Simulation summary

orthorhombic TaNb5As3P3 [Imm2], V_{P}⁰ (site 1 of 3), cell size N_atoms = 48 / HSE06 / average DOS within approximately ±0.4 eV of the Fermi level 0.224 states/eV per atom
hexagonal BaAgBi [P-6m2], V_{Bi}⁰, cell size N_atoms = 24 / rev-vdW-DF2 / average DOS within approximately ±0.4 eV of the Fermi level 0.353 states/eV per atom
orthorhombic TiTa2Ge6 [C222] / v2-sregTM / average DOS within approximately ±0.4 eV of the Fermi level 0.304 states/eV per atom
hexagonal Hf2GeSb [P6_3/mmc], Sn_{Ge}, site fraction 1/8 / r²SCAN+SOC / average DOS within approximately ±0.4 eV of the Fermi level 0.439 states/eV per atom
orthorhombic Ir4CuAl2Ga [Fmm2] / PBEsol / average DOS within approximately ±0.4 eV of the Fermi level 0.398 states/eV per atom / energy of mixing ΔE_mix (reference states: Ir4CuGa3 and Ir4CuAl3, both in space group I4/mmm) 4.262 meV atom⁻¹
monoclinic Sc3Au2Al4 [C2/m] / PBEsol / average DOS within approximately ±0.4 eV of the Fermi level 0.613 states/eV per atom
SbP [P-1], neutral P interstitial, 36-atom cell / r²SCAN+D3(BJ) / average DOS within approximately ±0.4 eV of the Fermi level 0.182 states/eV per atom
trigonal Ba2Mg6Ga3 [P31m], V_{Ga}⁰, cell size N_atoms = 33 / r2SCAN / average DOS within approximately ±0.4 eV of the Fermi level 0.605 states/eV per atom
rhombohedral VMoMnFeAl [R3m], In_{Al}, site fraction 1/7 / optB88-vdW / average DOS within approximately ±0.4 eV of the Fermi level 0.698 states/eV per atom
orthorhombic Zr2TiN [Immm] / r²SCAN+SOC / average DOS within approximately ±0.4 eV of the Fermi level 0.680 states/eV per atom
Zr2PdAu [P4/mmm], Cd substituting for Au, 1 in 8 / PBEsol / average DOS within approximately ±0.4 eV of the Fermi level 0.969 states/eV per atom
orthorhombic Ca2PdCuAl4 [Amm2], V_{Pd}⁰, cell size N_atoms = 32 / AM05 / average DOS within approximately ±0.4 eV of the Fermi level 0.404 states/eV per atom
YAu3Ga2 [C2/m] / r²SCAN-L / average DOS within approximately ±0.4 eV of the Fermi level 0.351 states/eV per atom
AuAg2SiSe4 [I-42m] / rVV10 / average DOS within approximately ±0.4 eV of the Fermi level 0.472 states/eV per atom
monoclinic Pd6Ag5Sn [P2/m], Pd_{Ag}⁰ (next to 2 Ag, 8 Pd and 2 Sn), cell size N_atoms = 24 / r2SCAN / average DOS within approximately ±0.4 eV of the Fermi level 0.330 states/eV per atom
AuCu5Ga2 [I4/mmm], neutral Cu-on-Ga antisite, 32-atom cell / PBEsol / average DOS within approximately ±0.4 eV of the Fermi level 0.308 states/eV per atom